{"compound": "AgPm3O6", "space_group": "P-1, #2", "method": "r2SCAN meta-GGA", "effective mass of electrons [m₀]": 1.70}
{"compound": "Y4BaSi5O17", "space_group": "P2_1/m, #11", "method": "r2SCAN meta-GGA", "effective mass of electrons [m₀]": 0.51}
{"compound": "BeCa2P2", "space_group": "Cmc2_1, #36", "method": "r2SCAN meta-GGA", "effective mass of electrons [m₀]": 0.54}
{"compound": "CdTe", "space_group": "R-3m", "experimental value": "CdTe (zincblende, F-43m): electron mass 0.1 m_e", "method": "r²SCAN+rVV10", "effective mass of electrons [m₀]": 0.18}
{"compound": "TiLuF6", "space_group": "Immm, #71", "method": "r²SCAN+U", "effective mass of electrons [m₀]": 4.40}
{"compound": "LaAlO3 (lanthanum aluminate)", "space_group": "P-1, #2", "method": "r2SCAN meta-GGA", "effective mass of electrons [m₀]": 0.60}
{"compound": "Rb2MnPdBr6", "space_group": "Fm-3m", "method": "r²SCAN+U+rVV10", "effective mass of electrons [m₀]": 0.40}
{"compound": "TiAg2CsCl8", "space_group": "P-1, #2", "method": "r²SCAN+rVV10", "effective mass of electrons [m₀]": 3.60}
{"compound": "NiTeS", "space_group": "Pmn2_1, #31", "method": "r2SCAN meta-GGA", "effective mass of electrons [m₀]": 0.85}
{"compound": "TiAl4La4SrO15", "space_group": "Pmma, #51", "method": "r2SCAN meta-GGA", "effective mass of electrons [m₀]": 2.00}
{"compound": "PdRb2FrF5", "space_group": "P4/mbm, #127", "method": "r2SCAN meta-GGA", "effective mass of electrons [m₀]": 48.00}
{"compound": "UIn2BaBr8", "space_group": "P2/m, #10", "method": "r²SCAN+U", "effective mass of electrons [m₀]": 21.00}
{"compound": "Zn(N3)2 (zinc azide)", "space_group": "P2_1/c, #14", "method": "r²SCAN+rVV10", "effective mass of electrons [m₀]": 5.50}
{"compound": "NiKAsCl6", "space_group": "P312, #149", "method": "r²SCAN+U+rVV10", "effective mass of electrons [m₀]": 19.00}
{"compound": "stannite-type copper manganese tin sulfide", "method": "r2SCAN meta-GGA", "effective mass of electrons [m₀]": 0.25}
{"compound": "TlCs3Br4", "space_group": "P2/c, #13", "method": "r²SCAN+rVV10", "effective mass of electrons [m₀]": 0.83}
{"compound": "CuLi3H4", "space_group": "Pmn2_1, #31", "method": "r2SCAN meta-GGA", "effective mass of electrons [m₀]": 0.54}
{"compound": "PdCu2Cl4", "space_group": "I4/m, #87", "method": "r2SCAN meta-GGA", "effective mass of electrons [m₀]": 4.20}
{"compound": "YSb3S6", "space_group": "P2_1/m, #11", "method": "r²SCAN+rVV10", "effective mass of electrons [m₀]": 0.59}
{"compound": "NiSrIO6", "space_group": "C2, #5", "method": "r2SCAN meta-GGA", "effective mass of electrons [m₀]": 3.80}
{"compound": "langasite-type NbAl3Sr3Si2O14", "method": "r2SCAN meta-GGA", "effective mass of electrons [m₀]": 5.90}
{"compound": "Cs2CO3", "space_group": "Pnma", "method": "r2SCAN meta-GGA", "effective mass of electrons [m₀]": 0.59}
{"compound": "In2Te3 (indium(III) telluride)", "space_group": "C2/m, #12", "experimental value": "In2Te3 (F-43m): electron mass 0.7 m_e (300 K)", "method": "r²SCAN+rVV10", "effective mass of electrons [m₀]": 0.34}
{"compound": "RuTlCl6", "space_group": "C2/c, #15", "method": "r²SCAN+rVV10", "effective mass of electrons [m₀]": 2.90}
{"compound": "EuNa4Si2Se6", "space_group": "C2, #5", "method": "r²SCAN+rVV10", "effective mass of electrons [m₀]": 0.67}
{"compound": "C4H6N4O8", "space_group": "P-1, #2", "method": "r²SCAN+rVV10", "effective mass of electrons [m₀]": 13.00}
{"compound": "C16H16N6O8", "space_group": "C2, #5", "method": "r²SCAN+rVV10", "effective mass of electrons [m₀]": 2.00}
{"compound": "WTiTlO5F", "space_group": "Ima2, #46", "method": "r2SCAN meta-GGA", "effective mass of electrons [m₀]": 2.20}
{"compound": "GaInSe3", "space_group": "P2_1/m, #11", "method": "r²SCAN+rVV10", "effective mass of electrons [m₀]": 0.36}
{"compound": "GaC3NH12", "space_group": "R3m, #160", "method": "r²SCAN+rVV10", "effective mass of electrons [m₀]": 2.30}
{"compound": "CePdI6", "space_group": "P-31m", "method": "r²SCAN+rVV10", "effective mass of electrons [m₀]": 49.00}
{"compound": "Mo2DyCsO8", "space_group": "P2/c, #13", "method": "r2SCAN meta-GGA", "effective mass of electrons [m₀]": 3.20}